AlBP2 (P-4m2) was studied in SevenNet-l3i5 (machine-learned potential) (remark: doubtful: the cell and its end members may not have kept one structure), where its mixing enthalpy with respect to F-43m BP and F-43m AlP equals 121.6 meV atom⁻¹.